Simulation summary

Q: What does rev-vdW-DF2//r²SCAN+rVV10 give for N,N-dimethylaniline adsorbed on methylated amorphous SiO2 (a model of SiOCH), with 2.8 Si-CH3 and 1.4 OH per nm² (1.45 nm² cell) (remark: not checked against measurements; one patch of a glass that a learned potential made; the slab may have a lower form)?
A: The molecular adsorption energy (negative if bound) is -0.84 eV.